{"formula": "In", "sg": "Im-3m", "case": "(111) surface, 15.1 Å film", "measured": "In (tetragonal, I4/mmm): work function = 4.12 eV", "xc": "DFT-PBEsol", "E_vac − E_F [eV]": 3.9}
{"formula": "Sc3BIn", "sg": "R-3m", "case": "nitrogen-for-boron substitution (N_B), on 1 of 7 sublattice sites", "xc": "DFT (LDA)", "remark": "doubtful: it includes the strain energy of another functional's geometry", "substitution energy [eV]": -5.4}
{"formula": "TiAu4 (001)", "sg": "I4/m", "case": "5.9 Å thick film", "xc": "DFT-PBE", "remark": "doubtful: it includes the strain energy of another functional's geometry", "surface energy [J/m2]": 1.6}
{"formula": "Ti2IrPdSi4", "sg": "Pm", "case": "neutral missing iridium atom (v_Ir), simulation box of 32 atoms", "xc": "DFT-PBEsol", "average outward displacement of the defect's nearest neighbors [Å]": -0.166, "max. displacement of host atoms [Å]": 0.913}